Simulation summary

According to r2SCAN+rVV10 and r2SCAN, Ge1 O1 Sr3 (space group Imma) has a strongest infrared line of 281 cm-1, a strongest infrared line's intensity of 649 km/mol, a total infrared intensity of 2925 km/mol and a highest polar longitudinal frequency of 360 cm-1. At the r2SCAN meta-GGA level, Ca3P4 (space group Fdd2) shows a strongest infrared line of 241 cm-1, a strongest infrared line's intensity of 597 km/mol, a total infrared intensity of 2926 km/mol and a highest polar longitudinal frequency of 427 cm-1. According to r2SCAN+rVV10 and r2SCAN, O1 Sn1 Sr1 Te1 (space group Pnma) has a strongest infrared line of 517 cm-1, a strongest infrared line's intensity of 613 km/mol, a total infrared intensity of 2286 km/mol and a highest polar longitudinal frequency of 568 cm-1. According to r2SCAN meta-GGA, Rb2Cd(SeO3)2 (space group R-3m) has a strongest infrared line of 722 cm-1, a strongest infrared line's intensity of 2953 km/mol, a total infrared intensity of 4430 km/mol and a highest polar longitudinal frequency of 814 cm-1. According to r2SCAN meta-GGA, α-NbO2 has a strongest infrared line of 563 cm-1, a strongest infrared line's intensity of 1903 km/mol, a total infrared intensity of 4481 km/mol and a highest polar longitudinal frequency of 767 cm-1. At the PBEsol+U level, Ag3 F12 Sb1 (space group P-1) shows a strongest infrared line of 472 cm-1, a strongest infrared line's intensity of 997 km/mol, a total infrared intensity of 3705 km/mol and a highest polar longitudinal frequency of 663 cm-1. According to r2SCAN+rVV10 and r2SCAN, TlCuThSe3 (space group Cmcm) has a strongest infrared line of 142 cm-1, a strongest infrared line's intensity of 313 km/mol, a total infrared intensity of 1207 km/mol and a highest polar longitudinal frequency of 223 cm-1. According to r2SCAN meta-GGA, F4 In1 Li1 (space group Pbcn) has a strongest infrared line of 476 cm-1, a strongest infrared line's intensity of 228 km/mol, a total infrared intensity of 1589 km/mol and a highest polar longitudinal frequency of 593 cm-1. At the PBEsol+U level, Mo1 O4 Y1 (space group C2/c) shows a strongest infrared line of 646 cm-1, a strongest infrared line's intensity of 1501 km/mol, a total infrared intensity of 7156 km/mol and a highest polar longitudinal frequency of 819 cm-1. According to r2SCAN meta-GGA, InTaO4 (space group I41md) has a strongest infrared line of 331 cm-1, a strongest infrared line's intensity of 2006 km/mol, a total infrared intensity of 7590 km/mol and a highest polar longitudinal frequency of 827 cm-1. According to r2SCAN meta-GGA, Cs2 F6 Pd1 (space group Fm-3m) has a strongest infrared line of 587 cm-1, a strongest infrared line's intensity of 802 km/mol, a total infrared intensity of 1040 km/mol and a highest polar longitudinal frequency of 615 cm-1. At the r2SCAN and HSE06 level, Ag3 F14 Zr2 (space group P-1) shows a strongest infrared line of 530 cm-1, a strongest infrared line's intensity of 1059 km/mol, a total infrared intensity of 8078 km/mol and a highest polar longitudinal frequency of 663 cm-1. According to r2SCAN+U and HSE06, B6 Cr1 O18 Sc1 Sr6 (space group R-3) has a strongest infrared line of 1196 cm-1, a strongest infrared line's intensity of 7902 km/mol, a total infrared intensity of 25502 km/mol and a highest polar longitudinal frequency of 1349 cm-1. At the r2SCAN+rVV10 and r2SCAN level, As1 Se3 Si1 (space group R-3) shows a strongest infrared line of 402 cm-1, a strongest infrared line's intensity of 674 km/mol, a total infrared intensity of 1402 km/mol and a highest polar longitudinal frequency of 421 cm-1. According to r2SCAN meta-GGA, Ag1 C1 N1 S1 (space group C2/c) has a strongest infrared line of 2177 cm-1, a strongest infrared line's intensity of 607 km/mol, a total infrared intensity of 1112 km/mol and a highest polar longitudinal frequency of 2196 cm-1. According to r2SCAN meta-GGA, Li3 O4 Ta1 (space group P2/c) has a strongest infrared line of 282 cm-1, a strongest infrared line's intensity of 580 km/mol, a total infrared intensity of 6087 km/mol and a highest polar longitudinal frequency of 830 cm-1. At the PBEsol+U level, calcite-type VBO3 (space group R-3c) shows a strongest infrared line of 1202 cm-1, a strongest infrared line's intensity of 2858 km/mol, a total infrared intensity of 5014 km/mol and a highest polar longitudinal frequency of 1336 cm-1. At the r2SCAN+rVV10 and r2SCAN level, Bi3 S6 Sc1 (space group R-3) shows a strongest infrared line of 208 cm-1, a strongest infrared line's intensity of 2026 km/mol, a total infrared intensity of 8474 km/mol and a highest polar longitudinal frequency of 347 cm-1. At the r2SCAN meta-GGA level, Cd1 Mg1 P4 Si2 (space group I-4) shows a strongest infrared line of 479 cm-1, a strongest infrared line's intensity of 1621 km/mol, a total infrared intensity of 3513 km/mol and a highest polar longitudinal frequency of 511 cm-1. At the r2SCAN meta-GGA level, Ca1 F4 Sr1 (space group R-3m) shows a strongest infrared line of 216 cm-1, a strongest infrared line's intensity of 760 km/mol, a total infrared intensity of 1460 km/mol and a highest polar longitudinal frequency of 443 cm-1. According to r2SCAN meta-GGA, CdZnSeS (space group P3m1) has a strongest infrared line of 250 cm-1, a strongest infrared line's intensity of 320 km/mol, a total infrared intensity of 908 km/mol and a highest polar longitudinal frequency of 330 cm-1. According to r2SCAN meta-GGA, pyrite-type ZnS2 has a strongest infrared line of 159 cm-1, a strongest infrared line's intensity of 614 km/mol, a total infrared intensity of 703 km/mol and a highest polar longitudinal frequency of 266 cm-1. At the r2SCAN+U and HSE06 level, Ca1 F6 Mn1 (space group R-3) shows a strongest infrared line of 595 cm-1, a strongest infrared line's intensity of 1292 km/mol, a total infrared intensity of 2766 km/mol and a highest polar longitudinal frequency of 721 cm-1. At the r2SCAN+rVV10 and r2SCAN level, Al1 Ba2 La1 S5 (space group Cmc2_1) shows a strongest infrared line of 205 cm-1, a strongest infrared line's intensity of 633 km/mol, a total infrared intensity of 3801 km/mol and a highest polar longitudinal frequency of 504 cm-1.